Calculations on missing O atom near the interface of a Si4O5N2 film on Si(001) (4.7 Å into the amorphous Si4O5N2 from interface 1, total charge 0, reaction: among the atoms of Si-Si + H2, a step that breaks H-H and forms Si-H and Si-H) with RPBE (remark: one path at one site in one model; a more direct path may be much lower; may include a change elsewhere in the stack; not checked against measurements) yield a barrier for the forward reaction of 1.29 eV and an activation energy of the reverse reaction of 3.49 eV.

With PBEsol ΔSCF on HSE06 geometries, we obtain for an O atom (bonded to 2 Si at 1.62 to 1.72 Å with an angle of 144°; 3.4 Å from the defect's centre; 1.2 Å into the amorphous SiO2 from the Si/SiO2 interface at the channel's lower face) at a Si dangling bond (backed by three Si) (charge -1; 0.2 Å into the Si from the Si/SiO2 interface at the channel's lower face) in a stack of Si(001)/nitrided SiO2/HfO2 stack (remark: atoms' shifts narrowly missed their lab check; one small model of the interface) a ΔEB(O 1s) relative to the same atom in the defect-free system of -0.41 eV, an initial-state O 1s binding energy shift relative to the same atom in the defect-free structure of -0.42 eV and a core-hole screening contribution to the O 1s shift with respect to the same atom in the absence of the defect of 0.01 eV.

Calculations on the CH2CHCCH* → CHCHCCH* + H* step on the Si-terminated IrSi(011) slab (axes b < a < c) with RPBE//rev-vdW-DF2 yield an Ea from the adsorbed reactant of 0.78 eV and a transition-state energy referenced to the vapor-phase reactant of -0.88 eV.

Calculations on the ligand transfer F* + SiCl(CH3)3 → Cl* + SiF(CH3)3, which hands Cl to a top Zn atom (originally bonded to 4 F and 1 O) on fluorinated wz-ZnO(10-10), 11.9 F nm⁻² (surface area of 1.34 nm² per cell) with rev-vdW-DF2//r2SCAN+rVV10 (remark: not checked against measurements; the surface is metastable, as it has a lower form) yield a ΔE_ads before reaction (negative if bound) of -0.50 eV, an E_rxn, isolated reactants to isolated products of -0.89 eV, an E(adsorbed products) − E(separated reactants) of -0.89 eV and a reaction energy of the product desorption step of 0.01 eV.

With r²SCAN, we obtain for W at the Σ5 (210)[001] symmetric tilt grain boundary in bcc Mo (substituting on the most compressed Mo site, one solute atom per 0.89 nm²) (remark: this method missed its lab check) a segregation energy from substitutional solution in bulk molybdenum (negative when the solute is bound) of 0.08 eV.

With r2SCAN+rVV10, we obtain for polar Pca2₁ HfO2 containing Fe on 12.5% of cation sites together with compensating O-site vacancies on 3.12% of O sites (at zero stress, one Hf28Fe4O62 SQS realization, spatially uniform switching, roles of polar and spacer layers exchanged) (remark: an electronic state is unsure) an anion switching displacement relative to the cations (mean) of 0.500 Å and an effective charge of an anion over its travel of -1.93 e.

With rev-vdW-DF2, we obtain for CHNH on Si-terminated tetragonal WSi2(112) a shortest C–W bond length between adsorbate and surface of 2.16 Å, a shortest C–Si bond length between adsorbate and surface of 2.36 Å, a shortest N–Si bond length between adsorbate and surface of 1.79 Å, a d_C–H of the adsorbed species of 1.11 Å, a d_C–N of the adsorbed species of 1.34 Å and a d_N–H of the adsorbed species of 1.02 Å.

With HSE06 on r2SCAN geometries, we obtain for an In atom (bonded to 5 O; to 6 O without the defect; 2.52 Å from the defect) at an O vacancy (charge 0; the missing O was bonded to 4 In; nearest metals In at 2.0 Å, In at 2.1 Å, In at 2.5 Å, In at 2.5 Å and Ga at 3.5 Å) in underdense amorphous InGaZnO4 of density 5.53 g/cm³ (remark: such values missed their lab check, which had only other elements; a learned potential made the glass) a nuclear quadrupole interaction constant C_Q(¹¹⁵In) of 251 MHz.

Calculations on the gas-phase reaction BMe2(OiPr) → BMe(OiPr) + Me with ωB97M-V//PBE0-D3(BJ) (remark: not checked against measurements) yield a ΔH_diss(298 K) of the bond of 434.7 kJ mol⁻¹, a ΔG_rxn at 298 K and 1 bar of 386 kJ mol⁻¹, a ΔG_rxn at 500 K and 1 bar of 352 kJ mol⁻¹ and a ΔG_rxn at 700 K and 1 bar of 318 kJ mol⁻¹.

Calculations on the gas-phase dissociative ionization e⁻ + InHMeCl → InHMe + Cl⁺ + 2 e⁻ with ωB97M-V//ωB97X-D3(BJ) (remark: not checked against measurements) yield a thermodynamic threshold (T = 0 K) of 17.28 eV.

With ωB97X-D3(BJ), we obtain for the transition state of the gas-phase silylation Pt(CH3)2(cod) + Si2H6 → Pt(SiH3)(CH3)(cod) + SiH3CH3 (singlet path, step 1 of 2; cod: 1,5-cyclooctadiene) a scissile Pt–C bond distance of 2.13 Å, a Mayer bond order for the platinum–carbon bond that undergoes cleavage in the reaction of 0.92, a d(Si–Si) of the breaking bond of 2.37 Å, a MBO(Si–Si), bond broken by the reaction of 0.88, a Pt–Si distance (bond formed in the reaction) of 2.86 Å and a platinum-silicon bond order from Mayer analysis for the bond that the reaction forms of 0.19.

Calculations on gaseous Si(CH2Ph)(OMe)3 (name: (benzyl)trimethoxysilane) with ωB97M-V//ωB97X-D3(BJ) (remark: not checked against measurements) yield a vertical IP of 8.52 eV and an adiabatic ionisation potential (AIP) of 7.97 eV.